Calculated properties

Compound  Symmetry  System  Theory  Result
tetragonal CdPbCs2Te4  I-42m  -  r2SCAN+rVV10  density 5.80 g/cm³; cohesive energy of the solid 2.75 eV per atom
hexagonal Pb6Tl2Rh9Na2  P6/mmm  -  r2SCAN meta-GGA  density 11.53 g/cm³; energy above the lowest-energy combination of other phases -4 meV atom⁻¹; cohesive energy of the solid 3.93 eV per atom; N(EF) 0.46 per eV per atom
triclinic NiFeO4H2  P1  -  r2SCAN+rVV10  density 4.32 g/cm³; energy above the lowest-energy combination of other phases 64 meV atom⁻¹; cohesive energy of the solid 4.48 eV per atom
tetragonal VZrH4  P4/mmm  -  r2SCAN meta-GGA  density 5.12 g/cm³; cohesive energy of the solid 3.72 eV per atom; N(EF) 0.199 per eV per atom
LiHSe  Ama2  -  r2SCAN+rVV10  density 2.69 g/cm³; energy above the lowest-energy combination of other phases -13 meV atom⁻¹; cohesive energy of the solid 2.95 eV per atom
monoclinic AuLiTe2O8  C2/m  NSP calculation  r2SCAN meta-GGA  density 6.00 g/cm³; cohesive energy of the solid 3.58 eV per atom
ZrRhAs  F-43m  -  r2SCAN meta-GGA  density 7.98 g/cm³; energy above the lowest-energy combination of other phases 9 meV atom⁻¹; cohesive energy of the solid 5.82 eV per atom
monoclinic MnCu2O3  Cm  -  r2SCAN+U  density 5.60 g/cm³; energy above the lowest-energy combination of other phases 29 meV atom⁻¹